1. theta-aluminum(III) oxide in C2/m, hafnium-magnesium pair (HfAl–MgAl), charge -1, spin 1/2, on the Al site with 6 O at a mean 1.93 Å and the Al site with 6 O at a mean 1.93 Å, about C1 symmetry, nucleus: Mg with 6 O at 1.97 to 2.19 Å, part of the defect, 3.15 Å from the atom with the most spin: HSE06 (remark: the isotropic part lacks core polarization) principal ²⁵Mg hyperfine value (smallest in size) -0.07 MHz, principal ²⁵Mg hyperfine value (middle in size) 0.16 MHz, principal ²⁵Mg hyperfine value (largest in size) 0.17 MHz